When Bi2Ag2CuFr3 (space group C2/m, No. 12) is calculated with PET-MAD-S 1.6 (machine-learned potential) (remark: without LO-TO splitting), the highest-frequency Γ mode without LO–TO splitting is 211 1/cm.
We ran r2SCAN+SOC on Ti3SiB (space group Cmcm) and found that its DOS near EF (about ±0.2 eV) is 0.642 states/eV per atom.
When ordered Mo0.25W0.75S1.75Te0.25 (space group P3m1, No. 156) is calculated with HSE06+D3(BJ), the theoretical band-gap energy is 0.75 eV.
When In9AgNi5 (space group P31m, No. 157) is calculated with r2SCAN+rVV10, the E_form is -0.18 eV per atom.
We ran PBEsol+DMFT on Al5Ni2PtCo2 (space group P4mm, No. 99) (P4mm order with 9% unlike pairs) and found that its maximum long-time d-shell magnetic moment in the paramagnetic phase is 0.217 Bohr magnetons, its largest instantaneous d-shell magnetic moment is 1.323 Bohr magnetons and its ratio of the quasiparticle effective mass to the band mass is 1.277.
When Ag2InSb (space group P21/m, No. 11) is calculated with DFT-HSE06 (remark: doubtful: it includes the strain energy of another functional's geometry), the E_form is 0.03 eV per atom.
We ran DFT-r2SCAN on MnZnSnAgSe4 (space group C2, No. 5) (spins 120° spiral) and found that its DOS near EF (about ±0.4 eV) is 0.257 states/eV per atom, its maximum spin magnetic moment on a single atom is 4.218 Bohr magnetons and its energy relative to the ferromagnetically initialized state is 77.50 meV per Mn atom.
When Cu6Ni (space group C2/m, No. 12) (+0.75% uniaxial strain along [010]) is calculated with DFT-r2SCAN, the distance from Ni to its farthest first-shell neighbor is 2.536 Å and the average strain perpendicular to the loading direction is -0.269 %.
When Mo2ZrSe8 (space group P-3m1, No. 164) is calculated with r2SCAN+D3(BJ), the hole eff. mass (directional harmonic avg.) is 0.504 m0.
We ran rVV10 on C6H14N2Te10 (space group P-1, No. 2) and found that its average electron effective mass is 0.47 m0.
When Rb3NbTe4 (space group I-43m) is calculated with BEEF-vdW, the E_form is -0.82 eV per atom.
We ran PET-OMat-S (machine-learned potential) on PdLaLi (space group P-62m, No. 189) and found that its E_form is -0.56 eV per atom.